| Compound | Symmetry | System | Method | Calculated band gap [eV] | expt. |
|---|---|---|---|---|---|
| CuAgSeO4 | I-4 | - | DFT (PBEsol) | 0.0 | - |
| Ag5MgSr | I-4m2 | - | hybrid DFT (HSE06) | 0.0 | - |
| β-molybdenum monoboride | - | - | TASK | 0.0 | band gap = 0 eV (β, metallic, no gap) |
| TlHf2C MAX phase | - | uniaxial strain ε = -3% along [0001] | hybrid DFT (HSE06) | 0.0 | - |